Q: What does optB88-vdW//rev-vdW-DF2 give for the reaction MoH2(EtCp)2* → MoH2(cyclo[C(CH2CH2)CHCHCHCH])(EtCp)* + H* on Mo(110) precovered with 9.1 O per nm² (1.75 nm² cell) (remark: the same calculation in rev-vdW-DF2 missed its lab check on clean surfaces' barriers; an adsorbate's ring lies on the surface, and has nearly left its metal)?
A: The activation barrier from the adsorbed reactant is 1.09 eV.

Task: estimate the RPBE//rev-vdW-DF2 result for I atom transfer from adsorbed AlI₃ to the Al-terminated Ni₂Al₃(101̄1) surface, leaving AlI₂* (remark: it probably has a faster way to split).
Answer: activation barrier from the adsorbed reactant 0.26 eV and energy of the transition state relative to the gas-phase reactant -1.71 eV

Task: estimate the r2SCAN+rVV10//rev-vdW-DF2 result for the reaction AlH3Cl* → AlH3* + Cl* on Al/Cu-terminated η2-CuAl(001) (axes b < c < a) (remark: the same calculation in rev-vdW-DF2 missed its lab check; an earlier saddle may be higher).
Answer: activation barrier from the adsorbed reactant 0.44 eV

Q: What does optB88-vdW//rev-vdW-DF2 give for the surface reaction CF₂O_ads → CF₂_ads + O_ads on single-crystal Rh(100) (remark: the same calculation in rev-vdW-DF2 missed its lab check)?
A: The activation barrier from the adsorbed reactant is 0.88 eV and the energy of the transition state relative to the gas-phase reactant is 0.09 eV.

Q: What does optB88-vdW//rev-vdW-DF2 give for CH₃CNCH(ads) → CH₂CNCH(ads) + H(ads) on CoSi₂(110) with mixed Co/Si termination (remark: the same calculation in rev-vdW-DF2 missed its lab check)?
A: The activation barrier from the adsorbed reactant is 0.74 eV.

Task: estimate the RPBE//rev-vdW-DF2 result for the reaction Ir(hfac)(CO)2* → Ir(CO)2* + hfac* on Ir(111) precovered with 5.6 NH per nm² (1.61 nm² cell, hfac: hexafluoroacetylacetonate) (remark: the layer rearranges into a lower form than its reference; the layer has a lower arrangement that the search missed; the barrier may be too high, as the path starts above the reactants' lowest state; counts from the reactant's rearranged layer; the top may be too high, as its layer is in a higher form than the reactant's; the search may have missed a lower arrangement of the layer).
Answer: activation barrier from the adsorbed reactant 2.49 eV

Q: What does r2SCAN+rVV10//rev-vdW-DF2 give for Cl elimination from SiCl₃OC(CH₃)(CHC(CH₃)(O))* on Ni/Si-terminated NiSi(010), lattice axes ordered b < a < c, yielding SiCl₂OC(CH₃)(CHC(CH₃)(O))* + Cl* (remark: the same calculation in rev-vdW-DF2 missed its lab check; a lower, chelated state may have been missed)?
A: The activation barrier from the adsorbed reactant is 0.77 eV.

Task: estimate the rev-vdW-DF2 result for the elementary step RuO* → Ru* + O* on the (110) surface of RuAl with mixed Al/Ru termination (remark: this method missed its lab check).
Answer: activation barrier from the adsorbed reactant 0.23 eV